Simulation summary

Calculations on Mo3Ge (P42/nbc) with r²SCAN yield a shear modulus of 89 GPa and a Young's modulus of 237 GPa.
Calculations on Ba$_{2}$CuO$_{2}$Cl$_{2}$ (I4/mmm, tetragonal) with r²SCAN+rVV10 yield a shear modulus of 34 GPa and a Young's modulus of 88 GPa.
With r²SCAN+rVV10, we obtain for K$_{2}$Pb$_{3}$(CO$_{3}$)$_{3}$F$_{2}$ (P6$_{3}$/mmc, hexagonal) a shear modulus of 22 GPa and a Young's modulus of 59 GPa.
With r²SCAN+rVV10, we obtain for NaBa$_{2}$O (Cmme, orthorhombic) a shear modulus of 5 GPa and a Young's modulus of 14 GPa.
Calculations on ZnSO4 (Pnma) with r²SCAN yield a shear modulus of 39 GPa and a Young's modulus of 101 GPa.
Calculations on Co$_{3}$InSn$_{2}$ (P6/mmm, hexagonal) with r²SCAN yield a shear modulus of 66 GPa and a Young's modulus of 164 GPa.
With r²SCAN+rVV10, we obtain for K2CdTe2 (Ibam) a shear modulus of 7.2 GPa and a Young's modulus of 19.1 GPa.
With r²SCAN+U+rVV10, we obtain for CuB4O7 (Cmcm) a shear modulus of 146 GPa and a Young's modulus of 362 GPa.
With r²SCAN+rVV10, we obtain for Ga$_{2}$Se$_{5}$ (C2/m, monoclinic) a shear modulus of 16 GPa and a Young's modulus of 39 GPa.
With r²SCAN, we obtain for LaMg$_{6}$Ga$_{2}$ (P4/mmm, tetragonal) a shear modulus of 34 GPa and a Young's modulus of 83 GPa.
Calculations on La2NiO4 (P42/ncm) with r²SCAN yield a shear modulus of 47 GPa and a Young's modulus of 128 GPa.
Calculations on Lu$_{3}$Pd$_{2}$Ga$_{9}$ (Immm, orthorhombic) with GGA-PBEsol yield a shear modulus of 54 GPa and a Young's modulus of 137 GPa.
With r²SCAN+rVV10, we obtain for ScAuAl$_{2}$ (Cmcm, orthorhombic) a shear modulus of 62 GPa and a Young's modulus of 158 GPa.
Calculations on Rb$_{2}$PtC$_{2}$ (P$\bar{3}$m1, trigonal) with r²SCAN+rVV10 yield a shear modulus of 18 GPa and a Young's modulus of 48 GPa.
With r²SCAN, we obtain for La$_{6}$ZnSi$_{2}$ (Immm, orthorhombic) a shear modulus of 22 GPa and a Young's modulus of 54 GPa.
Calculations on Sc$_{4}$As$_{3}$Se (Cmmm, orthorhombic) with r²SCAN yield a shear modulus of 63 GPa and a Young's modulus of 154 GPa.
Calculations on Bi3PdGe6O18 (P1) with r²SCAN yield a shear modulus of 30 GPa and a Young's modulus of 73 GPa.
Calculations on BaZnGeSe$_{4}$ (Ama2, orthorhombic) with r²SCAN yield a shear modulus of 16 GPa and a Young's modulus of 41 GPa.
With r²SCAN, we obtain for TiIr$_{3}$O$_{8}$ (Immm, orthorhombic) a shear modulus of 99 GPa and a Young's modulus of 267 GPa.
With r²SCAN, we obtain for La$_{4}$ON$_{3}$ (Cmmm, orthorhombic) a shear modulus of 70 GPa and a Young's modulus of 180 GPa.
With r²SCAN, we obtain for orthorhombic silver indium sulfide a shear modulus of 15 GPa and a Young's modulus of 41 GPa.
With r²SCAN, we obtain for ThMg$_{2}$Si$_{2}$ (P4/mmm, tetragonal) a shear modulus of 60 GPa and a Young's modulus of 146 GPa.
With r²SCAN+rVV10, we obtain for Bi$_{2}$SbSe$_{3}$ (P$\bar{3}$m1, trigonal) a shear modulus of 20 GPa and a Young's modulus of 51 GPa.
Calculations on LaNi$_{5}$In (P6$_{3}$/mmc, hexagonal) with r²SCAN yield a shear modulus of 49 GPa and a Young's modulus of 130 GPa.